Relaxed structures from a DFT study of O on P's site at the P core of the perfect 60° dislocation in InP (F-43m)

They can include metastable forms and reference structures, such as a clean host or a free molecule. Learned potentials proposed many of the starting structures, and made any amorphous part.

The defect in the dipole's cell (In288OP287, charge +1), relaxed in r2SCAN:
576
Lattice="19.6787 -20.5315 -0.9592 23.5939 20.5315 0.4259 0 0 16.707" pbc="T T T"
P 23.93 -3.847 -0.059
In 19.054 -2.982 -0.064
In 26.342 -2.988 -0.053
P 16.708 -3.885 0.039
P 21.712 -7.257 0.125
P 29.091 -7.188 0.141
In 24.118 -6.408 0.094
P 31.577 -3.566 0.094
P 21.517 -17.531 0.208
In 23.971 -16.654 0.2
P 24.135 -14.088 0.224
In 26.579 -13.253 0.233
P 26.641 -10.668 0.195
In 21.778 -9.818 0.201
In 29.076 -9.801 0.221
In 16.909 -6.429 0.206
In 31.519 -6.223 0.195
In 16.807 -16.681 0.268
P 16.948 -14.126 0.335
In 19.343 -13.243 0.261
P 19.379 -10.686 0.26
In 12.041 -3.177 0.348
In 14.621 -9.851 0.396
P 14.548 -7.316 0.409
In 34.208 -2.891 0.408
P 12.242 -10.71 0.533
In 9.837 -6.587 0.641
P 42.162 -0.466 0.579
In 37.48 0.436 0.613
P 35.005 -0.413 0.692
P 7.423 -7.308 0.762
P 9.77 -4.072 0.797
P 38.001 2.958 0.768
In 5.401 -2.922 0.912
In 33.445 4.067 0.941
In 35.855 7.303 0.888
P 33.438 6.573 1
P 6.182 -0.443 1.09
In 8.739 0.362 1.139
In 1.344 0.465 1.099
P 31.088 3.184 1.07
In 31.021 10.7 1.104
P 9.212 2.905 1.207
In 28.658 7.359 1.175
P 28.624 9.886 1.205
In 11.761 3.645 1.33
P 11.768 6.268 1.267
P 26.309 6.426 1.304
In 14.187 7.208 1.329
P 14.207 9.822 1.26
P 21.482 9.806 1.342
In 16.644 10.669 1.327
In 23.881 10.691 1.305
P 16.728 13.254 1.327
P 23.96 13.25 1.342
In 26.355 14.157 1.29
In 26.441 3.88 1.359
P 19.099 6.375 1.387
In 21.507 7.243 1.371
In 19.176 14.091 1.365
P 19.411 16.655 1.432
P 26.581 16.709 1.383
In 21.871 17.547 1.434
P 14.801 -0.584 1.478
P 16.824 2.937 1.456
P 24.098 2.959 1.471
In 19.243 3.81 1.477
In 17.196 0.389 1.599
P 22.146 -0.466 1.721
P 29.316 -0.418 1.718
In 24.514 0.427 1.712
P 20.277 -3.852 2.044
In 22.661 -2.99 2.003
In 31.421 0.858 2.024
P 27.678 -3.802 2.072
In 15.49 -3.032 2.104
In 30.12 -2.893 2.12
P 25.374 -7.242 2.194
In 20.489 -6.404 2.207
In 27.797 -6.379 2.212
P 17.937 -17.57 2.346
In 20.355 -16.659 2.301
P 20.523 -14.101 2.344
In 22.938 -13.232 2.314
P 22.991 -10.666 2.291
P 30.276 -10.718 2.324
In 25.412 -9.817 2.277
P 18.11 -7.278 2.294
P 32.732 -7.161 2.307
In 15.804 -13.237 2.434
In 18.19 -9.828 2.353
P 15.806 -10.697 2.471
In 13.347 -6.468 2.499
In 35.206 -6.388 2.453
P 13.187 -3.924 2.484
P 35.398 -3.809 2.504
In 11.045 -9.907 2.634
In 37.918 -2.992 2.565
P 11.008 -7.394 2.708
P 38.577 -0.485 2.694
In 41.032 0.43 2.673
In 34.051 0.682 2.821
In 6.286 -6.435 2.871
In 36.948 3.92 2.869
P 6.382 -3.896 2.998
In 8.774 -3.144 2.954
P 34.554 3.165 3.006
P 37.01 6.448 2.96
In 32.254 7.377 3.104
P 2.512 -0.429 3.166
In 4.999 0.458 3.179
P 5.483 2.998 3.243
In 29.912 4.049 3.171
P 29.864 6.558 3.249
P 32.215 9.891 3.175
P 9.577 -0.719 3.307
In 7.98 3.804 3.288
P 8.101 6.387 3.286
In 10.561 7.197 3.347
In 13.005 10.747 3.335
In 27.443 10.728 3.306
P 13.132 2.852 3.416
P 15.449 6.375 3.435
In 25.107 7.28 3.395
P 17.862 9.812 3.421
P 25.066 9.83 3.387
In 20.283 10.668 3.432
P 27.485 13.267 3.369
In 22.788 14.115 3.437
In 13.582 0.282 3.525
P 27.64 3.012 3.452
In 15.548 3.793 3.522
In 22.884 3.837 3.546
P 22.727 6.392 3.461
In 17.873 7.237 3.468
P 20.37 13.233 3.45
P 23.03 16.672 3.51
In 25.454 17.594 3.478
P 20.5 2.963 3.583
P 18.497 -0.461 3.74
P 25.751 -0.471 3.834
In 20.884 0.419 3.764
In 28.07 0.5 3.767
P 23.929 -3.846 4.117
In 19.041 -2.973 4.104
In 26.341 -2.988 4.123
P 16.7 -3.885 4.21
P 21.711 -7.257 4.302
P 29.091 -7.186 4.319
In 24.117 -6.408 4.271
P 31.577 -3.565 4.271
P 21.52 -17.534 4.382
In 16.808 -16.683 4.444
In 23.973 -16.66 4.377
P 24.137 -14.092 4.4
In 26.58 -13.253 4.411
In 19.344 -13.244 4.439
P 19.379 -10.687 4.437
P 26.642 -10.667 4.373
In 21.778 -9.818 4.378
In 29.076 -9.798 4.4
In 16.906 -6.426 4.38
In 31.519 -6.222 4.372
P 16.949 -14.128 4.511
P 11.452 -0.642 4.47
In 14.617 -9.845 4.564
P 14.543 -7.309 4.569
In 12.065 -3.096 4.641
In 34.209 -2.89 4.585
P 12.239 -10.709 4.706
P 42.172 -0.466 4.748
In 9.819 -6.621 4.82
In 37.483 0.435 4.79
P 7.406 -7.331 4.94
P 35.007 -0.413 4.868
P 38.002 2.957 4.944
P 9.807 -4.131 4.987
In 5.357 -2.93 5.107
In 33.445 4.067 5.117
In 35.854 7.304 5.062
P 31.087 3.183 5.246
P 33.437 6.573 5.176
P 6.059 -0.446 5.309
In 8.57 0.412 5.342
In 1.359 0.461 5.258
In 31.011 10.683 5.281
P 9.214 2.916 5.379
P 11.772 6.266 5.444
In 28.654 7.351 5.351
P 14.209 9.832 5.439
P 28.614 9.876 5.382
In 11.792 3.626 5.481
In 26.439 3.877 5.535
P 26.305 6.422 5.48
In 14.187 7.22 5.507
In 21.518 7.254 5.549
P 21.486 9.814 5.519
In 16.647 10.677 5.504
In 23.884 10.694 5.483
P 16.73 13.26 5.504
P 23.953 13.25 5.52
In 19.179 14.096 5.542
In 26.346 14.153 5.471
P 16.855 2.963 5.632
P 24.096 2.959 5.647
P 19.113 6.394 5.564
P 19.415 16.658 5.607
P 26.548 16.703 5.565
In 21.876 17.548 5.606
P 14.939 -0.546 5.679
In 19.263 3.832 5.657
In 17.278 0.417 5.817
P 22.14 -0.462 5.891
P 29.314 -0.418 5.896
In 24.509 0.426 5.884
P 20.273 -3.849 6.212
P 27.676 -3.801 6.249
In 22.656 -2.987 6.176
In 31.42 0.857 6.202
In 15.508 -3.009 6.288
In 30.119 -2.893 6.297
P 25.373 -7.243 6.372
In 20.485 -6.401 6.381
In 27.796 -6.38 6.39
P 17.938 -17.571 6.523
In 20.357 -16.665 6.478
P 20.524 -14.105 6.521
In 22.94 -13.235 6.49
P 22.991 -10.668 6.468
P 30.277 -10.718 6.501
In 18.187 -9.826 6.528
In 25.412 -9.818 6.455
P 18.107 -7.277 6.469
P 32.733 -7.157 6.484
In 15.802 -13.236 6.608
P 15.803 -10.695 6.64
In 35.207 -6.386 6.631
In 13.362 -6.495 6.684
P 13.234 -3.974 6.689
P 35.4 -3.807 6.68
In 37.921 -2.991 6.741
In 11.045 -9.916 6.813
In 41.043 0.428 6.846
P 11.014 -7.407 6.884
P 38.585 -0.485 6.869
In 6.281 -6.443 7.048
In 34.051 0.681 6.998
In 36.948 3.92 7.045
In 8.77 -3.168 7.098
P 37.009 6.447 7.135
P 6.374 -3.907 7.172
P 34.554 3.164 7.182
In 29.909 4.045 7.347
In 32.253 7.372 7.281
P 9.533 -0.728 7.449
P 2.461 -0.429 7.36
In 4.924 0.468 7.392
P 5.479 2.997 7.425
P 29.862 6.554 7.426
P 32.214 9.885 7.352
In 7.984 3.807 7.463
P 8.102 6.389 7.465
In 10.564 7.196 7.519
In 27.442 10.725 7.484
In 13.004 10.751 7.513
P 27.479 13.263 7.547
In 13.552 0.271 7.629
P 13.136 2.849 7.583
P 27.637 3.01 7.63
P 15.449 6.376 7.609
P 22.731 6.396 7.64
In 17.873 7.24 7.643
In 25.11 7.28 7.574
P 17.861 9.814 7.599
P 25.065 9.83 7.565
In 20.283 10.669 7.609
P 20.366 13.234 7.629
In 22.782 14.114 7.616
In 15.552 3.792 7.689
In 22.891 3.843 7.726
P 23.015 16.671 7.692
In 25.435 17.59 7.666
P 20.51 2.969 7.763
P 18.543 -0.455 7.945
In 28.064 0.498 7.944
P 25.743 -0.47 8.012
In 20.916 0.428 7.957
P 23.925 -3.845 8.292
In 19.058 -2.973 8.286
In 26.338 -2.987 8.299
In 24.114 -6.406 8.447
P 16.718 -3.882 8.39
P 31.577 -3.566 8.448
P 21.708 -7.255 8.477
P 29.091 -7.189 8.496
P 21.517 -17.534 8.563
In 16.807 -16.682 8.62
In 23.971 -16.66 8.557
P 24.137 -14.092 8.579
In 26.581 -13.257 8.591
In 19.343 -13.244 8.614
P 19.376 -10.686 8.612
P 26.642 -10.67 8.551
In 21.775 -9.817 8.553
In 29.077 -9.802 8.578
In 16.909 -6.422 8.558
In 31.519 -6.223 8.55
P 11.419 -0.637 8.597
P 16.947 -14.126 8.687
In 14.623 -9.86 8.745
P 14.556 -7.33 8.754
In 12.061 -3.089 8.786
In 34.21 -2.891 8.762
P 12.242 -10.717 8.884
P 42.16 -0.467 8.936
In 9.821 -6.622 8.988
P 35.009 -0.413 9.044
In 37.486 0.434 8.965
P 7.408 -7.335 9.115
P 9.806 -4.133 9.147
P 38.001 2.958 9.12
In 35.854 7.298 9.24
In 5.355 -2.934 9.279
In 33.444 4.064 9.293
P 31.086 3.181 9.423
P 33.436 6.57 9.353
P 6.045 -0.449 9.486
In 8.562 0.389 9.504
In 1.342 0.463 9.461
In 28.654 7.349 9.529
In 31.011 10.68 9.457
P 9.21 2.899 9.552
In 11.785 3.616 9.643
P 11.771 6.259 9.618
P 14.207 9.83 9.616
P 28.614 9.873 9.559
In 26.342 14.151 9.648
In 26.439 3.876 9.714
P 19.111 6.391 9.74
P 26.304 6.42 9.659
In 14.185 7.216 9.68
In 21.516 7.252 9.726
P 21.483 9.812 9.697
In 16.645 10.675 9.682
In 23.881 10.692 9.66
P 23.95 13.248 9.697
P 16.728 13.259 9.683
In 19.176 14.094 9.721
P 26.545 16.7 9.744
P 14.925 -0.552 9.83
P 16.85 2.96 9.807
P 24.096 2.959 9.828
In 19.258 3.829 9.832
P 19.409 16.657 9.787
In 21.869 17.547 9.79
In 17.263 0.412 9.988
P 22.144 -0.462 10.089
P 29.313 -0.419 10.071
In 24.512 0.426 10.072
P 20.28 -3.849 10.396
P 27.675 -3.802 10.424
In 22.662 -2.987 10.358
In 31.421 0.854 10.373
P 25.371 -7.242 10.547
In 15.508 -3.002 10.454
In 30.118 -2.894 10.473
P 22.989 -10.666 10.643
In 25.41 -9.817 10.63
P 18.108 -7.277 10.648
In 20.487 -6.401 10.561
In 27.795 -6.38 10.565
P 17.936 -17.569 10.7
In 20.355 -16.661 10.657
P 20.521 -14.102 10.697
In 22.937 -13.232 10.666
P 30.276 -10.729 10.68
In 18.188 -9.826 10.705
P 32.731 -7.163 10.663
In 15.803 -13.239 10.788
P 15.805 -10.699 10.826
In 35.205 -6.39 10.81
P 13.237 -3.979 10.836
In 13.362 -6.499 10.851
P 35.397 -3.81 10.859
In 37.918 -2.993 10.922
In 11.046 -9.918 10.988
P 38.577 -0.486 11.049
In 41.032 0.43 11.03
P 11.014 -7.41 11.056
In 6.279 -6.445 11.219
In 34.051 0.68 11.173
In 36.947 3.919 11.223
P 6.37 -3.911 11.348
In 8.768 -3.183 11.258
P 37.009 6.447 11.315
P 34.553 3.164 11.36
P 2.479 -0.43 11.547
In 29.911 4.044 11.525
In 32.253 7.37 11.458
P 32.215 9.883 11.528
P 9.518 -0.741 11.621
In 4.959 0.456 11.593
P 5.476 2.992 11.605
In 7.979 3.787 11.634
P 8.102 6.374 11.643
P 29.863 6.553 11.603
In 10.564 7.181 11.695
P 25.062 9.826 11.742
In 13.003 10.743 11.691
In 27.439 10.722 11.66
P 27.478 13.26 11.722
In 13.561 0.279 11.78
P 13.127 2.849 11.759
P 27.639 3.009 11.807
P 15.445 6.373 11.785
P 22.724 6.391 11.818
In 17.869 7.235 11.818
In 25.104 7.276 11.752
P 17.859 9.81 11.776
In 20.281 10.666 11.786
P 20.365 13.231 11.807
In 22.782 14.113 11.795
In 25.438 17.592 11.846
P 20.497 2.964 11.943
In 15.543 3.79 11.858
In 22.881 3.837 11.905
P 23.017 16.67 11.871
P 18.504 -0.46 12.135
In 20.888 0.422 12.143
In 28.07 0.498 12.122
P 25.75 -0.472 12.193
P 23.929 -3.846 12.472
In 19.054 -2.974 12.463
In 26.341 -2.989 12.478
In 24.116 -6.407 12.624
P 16.714 -3.884 12.561
P 31.575 -3.567 12.624
P 21.517 -17.533 12.74
In 23.971 -16.655 12.734
P 26.641 -10.671 12.725
In 21.776 -9.818 12.73
P 21.71 -7.256 12.655
P 29.09 -7.189 12.671
In 16.909 -6.425 12.737
In 31.518 -6.224 12.725
P 11.429 -0.655 12.721
In 16.807 -16.682 12.798
P 24.135 -14.089 12.754
In 26.579 -13.257 12.762
In 19.343 -13.243 12.791
P 19.377 -10.686 12.79
In 29.076 -9.802 12.751
P 16.948 -14.127 12.866
In 14.62 -9.853 12.926
P 14.55 -7.319 12.934
In 12.066 -3.103 12.917
In 34.207 -2.891 12.939
P 12.24 -10.709 13.065
P 42.16 -0.466 13.113
In 37.479 0.435 13.144
In 9.823 -6.628 13.159
P 35.004 -0.413 13.222
P 7.41 -7.335 13.287
P 9.816 -4.138 13.31
P 38.001 2.957 13.298
In 35.854 7.304 13.419
In 5.359 -2.922 13.452
In 33.445 4.066 13.471
P 33.437 6.573 13.532
In 1.343 0.463 13.636
P 31.087 3.183 13.601
In 31.012 10.679 13.632
P 6.117 -0.458 13.679
P 9.204 2.89 13.733
In 28.654 7.349 13.705
P 28.615 9.874 13.735
In 8.708 0.346 13.756
In 11.754 3.594 13.814
P 11.768 6.239 13.801
P 26.304 6.42 13.835
P 14.205 9.817 13.795
In 23.878 10.688 13.838
In 26.346 14.15 13.824
In 26.438 3.876 13.89
P 19.099 6.377 13.918
In 14.179 7.2 13.859
In 21.506 7.243 13.904
P 21.479 9.805 13.874
In 16.642 10.666 13.86
P 23.953 13.246 13.875
P 16.727 13.251 13.86
In 19.175 14.09 13.899
P 26.553 16.7 13.921
P 14.832 -0.576 14.041
P 16.821 2.941 13.985
P 24.096 2.957 14.003
In 19.239 3.813 14.013
P 19.41 16.654 13.965
In 21.871 17.546 13.968
P 29.316 -0.419 14.249
In 17.202 0.394 14.177
In 24.512 0.425 14.245
P 22.143 -0.466 14.259
In 22.66 -2.99 14.535
P 20.277 -3.852 14.573
P 27.677 -3.802 14.602
In 15.53 -3.008 14.632
In 31.42 0.858 14.556
P 25.373 -7.243 14.724
In 20.489 -6.404 14.737
In 27.796 -6.38 14.742
In 30.12 -2.893 14.651
In 20.354 -16.66 14.832
In 22.937 -13.231 14.843
P 22.99 -10.665 14.82
In 25.411 -9.817 14.805
P 18.109 -7.278 14.825
P 32.731 -7.162 14.838
P 17.936 -17.569 14.877
P 20.522 -14.101 14.874
P 30.275 -10.724 14.853
In 18.189 -9.827 14.883
In 15.803 -13.237 14.965
P 15.805 -10.696 15.003
In 13.358 -6.502 15.038
In 35.204 -6.389 14.985
P 13.239 -3.961 14.986
P 35.396 -3.81 15.035
In 37.917 -2.993 15.097
In 11.044 -9.909 15.171
P 11.008 -7.395 15.241
P 38.576 -0.486 15.225
In 41.031 0.431 15.206
In 6.297 -6.434 15.392
In 8.793 -3.132 15.399
In 34.05 0.682 15.352
In 36.948 3.92 15.4
P 6.404 -3.894 15.509
P 34.554 3.165 15.537
P 37.01 6.448 15.491
In 32.254 7.376 15.636
P 2.486 -0.428 15.72
In 4.962 0.46 15.738
In 29.911 4.048 15.702
P 32.215 9.89 15.707
P 5.479 2.997 15.78
In 7.983 3.799 15.814
P 8.099 6.381 15.818
P 29.864 6.558 15.78
In 27.445 10.729 15.836
P 9.846 -0.791 15.85
In 10.56 7.189 15.866
In 25.107 7.279 15.927
P 25.068 9.83 15.918
In 13.003 10.745 15.865
P 27.493 13.269 15.898
In 13.431 0.179 16.024
P 13.021 2.74 15.966
P 27.64 3.011 15.983
In 15.493 3.707 16.048
P 15.414 6.309 15.964
P 22.727 6.391 15.994
In 17.844 7.199 15.997
P 17.848 9.782 15.953
In 20.27 10.651 15.963
P 20.363 13.221 15.983
In 22.781 14.108 15.971
P 23.022 16.667 16.048
In 25.445 17.591 16.022
P 20.499 2.961 16.115
In 22.883 3.837 16.079
O 11.45 -1.029 16.202
P 18.509 -0.469 16.288
In 20.891 0.42 16.31
In 28.07 0.499 16.298
P 25.751 -0.471 16.367
